Calculated properties

Cd₂HgTe₃ (Cmc2₁, No. 36); DFT (PBEsol); energy of mixing from HgTe and CdTe in the P63mc structure: 3.660 meV/atom
CdHg₅Te₆ (P31m, No. 157); DFT (r2SCAN); energy of mixing from HgTe and CdTe in the P63mc structure: 2.563 meV/atom